Computed values

HgV2O6 (C2/m) by r2SCAN -> density 5.53 g/cc, formation energy with respect to competing phases -18 meV/atom, cohesive energy of the solid 5.04 eV per atom
Na3TlAg2O6 (C2/m) by r2SCAN+rVV10 -> density 6.32 g/cc, formation energy with respect to competing phases 53 meV/atom, cohesive energy of the solid 3.37 eV per atom
BaMnF6 (R-3m) by r2SCAN+U -> density 4.61 g/cc, formation energy with respect to competing phases -209 meV/atom; vs experiment: density = 4.58 g/cm³ (BaGeF6 type, X-ray density)
Ta8W3Re5Se2 (P4mm) by r2SCAN+rVV10 -> density 16.79 g/cc, formation energy with respect to competing phases 96 meV/atom, cohesive energy of the solid 8.01 eV per atom, DOS(EF) 0.48 per eV per atom
CrC2O4 (C2/m) by r2SCAN+U -> density 2.62 g/cc, formation energy with respect to competing phases 219 meV/atom
Mn7Pd6Ge5 (P-62m) by r2SCAN -> density 8.28 g/cc, formation energy with respect to competing phases 40 meV/atom, cohesive energy of the solid 4.07 eV per atom, DOS(EF) 0.33 per eV per atom
BiIrSe (P213) by PBE -> density 12.24 g/cc, formation energy with respect to competing phases -11 meV/atom, cohesive energy of the solid 4.39 eV per atom; vs experiment: density = 12.82 g/cm³ (pyrite type, 298 K, ordered, X-ray density)
Lu2YFe3Al3 (Imma) by r2SCAN -> density 7.15 g/cc, formation energy with respect to competing phases 32 meV/atom, cohesive energy of the solid 4.47 eV per atom, DOS(EF) 0.67 per eV per atom
Na2Bi2MnTe5 (P2/m) by r2SCAN -> density 5.88 g/cc, formation energy with respect to competing phases 94 meV/atom, cohesive energy of the solid 2.67 eV per atom
TiV4O5 (P-1) by r2SCAN -> density 5.61 g/cc, formation energy with respect to competing phases 151 meV/atom, cohesive energy of the solid 6.01 eV per atom
RbAu3S2 (P-3m1) by r2SCAN+rVV10 -> density 7.76 g/cc, cohesive energy of the solid 3.54 eV per atom
anti-CdCl2-type Y2C by PBE -> density 4.56 g/cc, formation energy with respect to competing phases -105 meV/atom, cohesive energy of the solid 5.72 eV per atom, DOS(EF) 0.54 per eV per atom
Ag3CuF5 (P4/mbm) by r2SCAN -> density 6.55 g/cc, cohesive energy of the solid 3.24 eV per atom
LiNbSe2 (P31m) by r2SCAN+rVV10 -> density 5.72 g/cc, formation energy with respect to competing phases 56 meV/atom, cohesive energy of the solid 4.65 eV per atom
Co2Ga (P63/mmc) by PBE -> density 8.77 g/cc, formation energy with respect to competing phases 136 meV/atom, cohesive energy of the solid 4.26 eV per atom, DOS(EF) 2.03 per eV per atom
ScMo2Fe6Ga4 (Immm) by r2SCAN -> density 7.78 g/cc, cohesive energy of the solid 4.34 eV per atom, DOS(EF) 0.602 per eV per atom